First-principles data

pristine TiN(100), full inhibitor layer of butylsilane (bound by SiH3(nBu) → SiC4H11* + ½ H2), 1.78 nm² cell, 5.6 molecules per nm² by r²SCAN+rVV10 (remark: its electronic state is in doubt; the full layer is unfavourable at 200 °C and 100 Pa) -> diameter of the largest hole left once the weakest-bound molecule is removed 0.5 Å, surface coverage θ from the molecules' van der Waals radii 1, diameter of the largest opening between the molecules 0.1 Å, mean molecular height above the surface, measured to the topmost atom 8.3 Å
amorphous SiO2 with 4.1 OH per nm², full inhibitor layer of methoxytrimethylsilane (bound by SiMe3(OMe) + H* → SiC3H9* + CH4O), 1.45 nm² cell, 2.8 molecules per nm² by r²SCAN+rVV10 (remark: one patch of a glass that a learned potential made; the slab has a lower form; this layer may not form) -> diameter of the largest hole left once the weakest-bound molecule is removed 5.1 Å, surface coverage θ from the molecules' van der Waals radii 0.79, diameter of the largest opening between the molecules 3.2 Å, mean molecular height above the surface, measured to the topmost atom 3.1 Å